We ran HSE06 hybrid DFT on an O atom (bonded to 1 H at 0.98 Å and 2 Si at 1.77 to 1.78 Å; bonded to the added H; 4.8 Å into the amorphous SiO2 from the interface) at interstitial H (charge +1; 5.4 Å into the amorphous SiO2 from the interface) in a stack of SiO<sub>2</sub>/Si(001) (model 2) (remark: one small model of the interface) and found that its intrinsic-atomic-orbital (IAO) charge of O (ground state) is -0.75 e.

When an O atom (bonded to 1 O at 1.44 Å, 2 Hf at 2.17 to 2.41 Å and 1 La at 2.35 Å; bonded to the added La; 1.5 Å into the monoclinic HfO2 from the interface) at an O vacancy with 2 La in place of 2 Hf beside it (charge +2; 1.0 Å into the monoclinic HfO2 from the interface) in a stack of monoclinic HfO<sub>2</sub>(001) slab supported on non-crystalline SiO<sub>2</sub> is calculated with HSE06 hybrid DFT (remark: one small model of the interface), the intrinsic-atomic-orbital (IAO) charge of O (ground state) is -0.37 e.

When an O atom (bonded to 2 Si at 1.65 to 1.66 Å with an angle of 142°; 1.7 Å from the defect's centre; 0.1 Å into the amorphous SiO2 from the Si/SiO2 interface at the channel's upper face) at a Si dangling bond (backed by two Si and one O) (charge 0; spin moment 1 μB; 0.4 Å into the Si from the Si/SiO2 interface at the channel's upper face) in a stack of HfO2/nitrided SiO2 on Si(001) is calculated with HSE06 hybrid DFT (remark: one small model of the interface), the intrinsic-atomic-orbital (IAO) charge of O (ground state) is -0.87 e.